DFT results

NO adsorbed on Al-terminated NiAl(100) by rev-vdW-DF2 → minimum adsorbate–surface N–Al distance 1.90 Å, minimum adsorbate–surface O–Al distance 1.91 Å, d_N–O of the adsorbed species 1.58 Å